* ordered Hf₀.₅Zr₀.₅O₂ (Pc), hydrogen–tungsten complex (Hᵢ–W_Hf), polar orthorhombic phase, Hf and Zr in alternate (001) planes, charge +1, spin 1, about C1 symmetry, nucleus: W with 7 O at 2.03 to 2.21 Å and 1 H at 2.41 Å, part of the defect and with the most spin: DD-PBE0 on HSE06 geometries (remark: transition-metal guests' couplings missed their lab check; much of the isotropic part may be the PAW potential's error; the PAW potential made test molecules' isotropic parts too large; the orbital term is left out, and may be large; the isotropic part lacks core polarization) A_iso(¹⁸³W) -200 MHz
* diamond cubic silicon (Fd3̄m), tungsten at a substitutional site (W_Si), charge -1, spin 1/2, about D2d symmetry, nucleus: W with 4 Si at 2.41 Å, part of the defect and with the most spin: PBEsol on HSE06 geometries (remark: transition-metal guests' couplings missed their lab check; much of the isotropic part may be the PAW potential's error; the PAW potential made test molecules' isotropic parts too large; the orbital term is left out, and may be large; the isotropic part lacks core polarization) A_iso(¹⁸³W) -17.7 MHz
* zinc-blende Si₀.₅Ge₀.₅, tungsten at an interstitial site (Wᵢ), an ordered alloy, charge +1, spin 1/2, about C3v symmetry, nucleus: W with 4 Si at 2.44 to 2.52 Å and 6 Ge at 2.79 to 2.87 Å, part of the defect and with the most spin: PBEsol on HSE06 geometries (remark: transition-metal guests' couplings missed their lab check; sensitive to the k-mesh; much of the isotropic part may be the PAW potential's error; the PAW potential made test molecules' isotropic parts too large; rough, as it's sensitive to the k-mesh; the orbital term is left out, and may be large; the isotropic part lacks core polarization) A_iso(¹⁸³W) 3.29 MHz